With PET-MAD-S 1.6+D3(BJ) (machine-learned potential), we obtain for Sn<sub>2</sub>Ca<sub>2</sub>Se<sub>3</sub>S in I4/mmm, No. 139 a heat of formation of -1.42 eV atom⁻¹. With r²SCAN, we obtain for Au<sub>6</sub>Pd<sub>3</sub>Mn<sub>2</sub> in C2/m, No. 12 a heat of formation of -0.29 eV atom⁻¹. With r2SCAN+rVV10, we obtain for GeSi<sub>8</sub>C in Cm, No. 8 a heat of formation of 0.11 eV atom⁻¹. With LDA, we obtain for triclinic W<sub>2</sub>La<sub>2</sub>O<sub>9</sub> (remark: doubtful: it includes the strain energy of another functional's geometry) a heat of formation of -3.15 eV atom⁻¹. As measured, it has a formation enthalpy of -2.955 eV/atom. Calculations on Nb<sub>2</sub>HfB<sub>4</sub> in Immm, No. 71 with r2SCAN+SOC yield a heat of formation of -0.93 eV atom⁻¹. With HSE06, we obtain for monoclinic CsI$_{4}$Tl in P2$_{1}$/c, #14 a heat of formation of -0.94 eV atom⁻¹. Calculations on Au<sub>2</sub>Sr<sub>2</sub>Ba<sub>5</sub> in P-3m1, No. 164 with r²SCAN yield a heat of formation of -0.32 eV atom⁻¹. With PET-MAD-S 1.6+D3(BJ) (machine-learned potential), we obtain for Ti2Si in P63/mmc a heat of formation of -0.69 eV atom⁻¹. Calculations on PbZrO3 in R-3c with HSE06 yield a heat of formation of -2.58 eV atom⁻¹. With vdW-DF3-opt1, we obtain for In<sub>3</sub>Te<sub>2</sub> in R-3m, No. 166 (remark: doubtful: it includes the strain energy of another functional's geometry) a heat of formation of -0.26 eV atom⁻¹. Calculations on MoCoCa<sub>2</sub>O<sub>6</sub> in I4/m, No. 87 with LDA (remark: doubtful: it includes the strain energy of another functional's geometry) yield a heat of formation of -2.55 eV atom⁻¹. Calculations on CsBrF<sub>6</sub> in R-3m, No. 166 with r2SCAN-L (remark: doubtful: it includes the strain energy of another functional's geometry) yield a heat of formation of -1.52 eV atom⁻¹. With r²SCAN, we obtain for SnTiLaO<sub>6</sub> in I-4, No. 82 a heat of formation of -2.62 eV atom⁻¹. With BEEF-vdW, we obtain for TiZnBaSe<sub>4</sub> in P4/nbm, No. 125 (remark: doubtful: it includes the strain energy of another functional's geometry) a heat of formation of -1.29 eV atom⁻¹. With PBEsol, we obtain for NaK<sub>2</sub>SbO<sub>4</sub> in I-4, No. 82 a heat of formation of -1.59 eV atom⁻¹. Calculations on MgLa2Cu2 in P4/mbm with PBEsol yield a heat of formation of -0.16 eV atom⁻¹. With WC, we obtain for Zn<sub>2</sub>CuRh<sub>3</sub> in Cmmm, No. 65 (remark: doubtful: it includes the strain energy of another functional's geometry) a heat of formation of -0.20 eV atom⁻¹. With r²SCAN, we obtain for PtHfSr in P4/nmm, No. 129 a heat of formation of -0.80 eV atom⁻¹. Calculations on Sc6Zn5Si in Cmmm with r2SCAN+D3(BJ) yield a heat of formation of -0.49 eV atom⁻¹. With vdW-DF3-opt2, we obtain for BiSc<sub>4</sub>SbS<sub>2</sub> in C2/c, No. 15 a heat of formation of -1.41 eV atom⁻¹. Calculations on GaTa<sub>4</sub>B in P4/mcc, No. 124 with SOGGA (remark: doubtful: it includes the strain energy of another functional's geometry) yield a heat of formation of -0.48 eV atom⁻¹. With LDA, we obtain for Ir<sub>10</sub>Ta<sub>3</sub>Hf<sub>3</sub> in P2/m, No. 10 (remark: doubtful: it includes the strain energy of another functional's geometry) a heat of formation of -0.73 eV atom⁻¹. With PET-OMAD-S+D3(BJ) (machine-learned potential), we obtain for Sn<sub>4</sub>TiSe<sub>10</sub> in P-3m1, No. 164 a heat of formation of -0.49 eV atom⁻¹. With r²SCAN, we obtain for SnCu<sub>3</sub>Sb in P2<sub>1</sub>/m, No. 11 a heat of formation of 0.12 eV atom⁻¹.